DFT results

TiPt2S2Se4 (P3m1, no. 156), neutral antisite selenium on the platinum sublattice (Se_Pt) (next to 3 S and 3 Se), supercell size: 36 atoms by PBE+D3(BJ) => DOS near EF (about ±0.4 eV) 0.329 states/eV per atom
NiRuCuAl (F-43m, no. 216), gallium replacing nickel (Ga_Ni), 1 out of 8 by DFT-PBE (remark: doubtful) => DOS near EF (about ±0.4 eV) 0.941 states/eV per atom, spin polarization near EF -23.80 %
silica (SiO2) (Ima2, no. 46), neutral oxygen vacancy defect (Vac_O) (site 1 of 3), supercell size: 36 atoms by HSE06@PBE => calculated widest DOS gap near the Fermi level EF 6.719 eV, calculated electronic gap between occupied and empty levels 6.719 eV; vs measured: undoped SiO2 (phase not stated): band gap 9.0 eV (indirect)
BaSeS3 (P21/m), (100) surface, 16.3 Å film by LAK (remark: doubtful: it includes the strain energy of another functional's geometry) => surface energy 0.36 J m⁻²
(11-20)-oriented GaAl4Sb5 surface (R3m, no. 160), 8.7 Å slab by TPSS => calculated lowest direct band-gap energy E_dir 1.212 eV; vs measured: Al0.8Ga0.2Sb (alloy, F-43m): band gap 1.49 eV (300 K, cast ingot, p-type 8.6e17 to 2.8e18 cm-3, optical)
Hf5ZrC6 (C2/m) by LAK => DOS near EF (about ±0.4 eV) 0.115 states/eV per atom
Ag6InSn (P4/mmm, no. 123), zinc replacing tin (Zn_Sn), 1 out of 4 by DFT-PBEsol (remark: doubtful) => DOS near EF (about ±0.4 eV) 0.304 states/eV per atom
α-Si3N4 (P31c), neutral H interstitial, 28-atom cell, Si-rich by DFT-PBEsol => defect formation enthalpy ΔHf 3.62 eV